{"compound": "InGaF4", "space_group": "C2/c", "method": "r2SCAN meta-GGA", "formation energy from the elements [eV per atom]": -2.5}
{"compound": "Sr₃Zn₄Sn₂", "space_group": "C2/m", "method": "r2SCAN meta-GGA", "formation energy from the elements [eV per atom]": -0.5}
{"compound": "NaLi2PdCl6", "space_group": "P1", "method": "r2SCAN meta-GGA", "formation energy from the elements [eV per atom]": -1.5}
{"compound": "K2BaInAs2", "space_group": "Pmc21", "method": "r2SCAN+rVV10", "formation energy from the elements [eV per atom]": -0.8}